Q: What does BEEF-vdW give for As$_3$B$_5$InP$_3$ (Cm) (sheared by +3% between the [100] and [010] axes)?
A: The calculated band gap E$_g$ is 0.00 eV.

Task: estimate the GGA-PBEsol result for BaBiCuS$_2$Se (Cmcm).
Answer: CBM effective mass 0.30 m_e

Q: What does vdW-DF2 give for ordered K$_{1.5}$Rb$_{1.5}$H$_2$Cl (C2)?
A: The volume per atom is 28.8 Å3/atom.

Task: estimate the GGA-PBEsol result for HfO$_6$V$_3$ (R$\bar{3}$) ((0001) biaxial strain, ε = -1.6%).
Answer: strain energy E$_s$ 5.429 meV atom⁻¹ and direction-averaged in-plane stress σ$_{ip}$ (positive for tension) -4.422 GPa

Q: What does PET-MAD-S 1.6 (machine-learned potential) give for Pd$_4$Sb$_4$Zr$_3$ (I$\bar{4}$2m)?
A: The volume per atom is 23.0 Å3/atom.

Q: What does GGA-PBEsol give for Ir4Mn (R-3m) (remark: not the ground state)?
A: The electronic density of states near the Fermi level (within about 0.2 eV) is 1.038 states/eV per atom, the spin polarization P close to the Fermi level is 1.64 % and the largest on-site spin moment is 0.939 μB.

Q: What does r2SCAN meta-GGA give for B$_2$Ir$_3$Pu (P6/mmm) ((0001) biaxial strain, ε = +1.6%) (remark: doubtful)?
A: The frequency of the lowest Γ-point optical mode (negative values denote imaginary frequencies) is 77.51 cm-1.

Q: What does PBEsol+D3(BJ) give for CH$_6$BF$_4$N$_3$ (R3m) (3 GPa)?
A: The CBM effective mass is 2.03 m_e.